Calculated properties

| Formula | Space group | Functional | Resistivity times mean free path along worst axis [×10⁻¹⁶ Ω m²] |
|---|---|---|---|
| Sc₃Pt₂Zn₃ | No. 189 | r²SCAN | 20.3 |
| CaCu₃Ga₄ | No. 123 | r²SCAN | 17.6 |
| Sc₄RhPd₂Ag | No. 166 | r²SCAN | 12.1 |
| SrLa3Ir8 | R3m | r²SCAN | 21.5 |
| HfTi₂NiPd₃As₄ | No. 6 | r²SCAN | 206 |
| In₈Ga₃Bi₂ | No. 12 | r²SCAN | 15.9 |
| Zr2IrPt5 | Pbam | r²SCAN | 26.8 |
| YScRuPt | No. 99 | r²SCAN | 28.9 |
| Ti₄TaPd₃ | No. 47 | r²SCAN | 29.0 |
| Ti3VRu4 | Pmmm | r²SCAN | 34.0 |
| La₂Cu₃Zn₆ | No. 189 | r²SCAN | 21.1 |
| MgRh₂Al₁₀ | No. 63 | r²SCAN | 41.5 |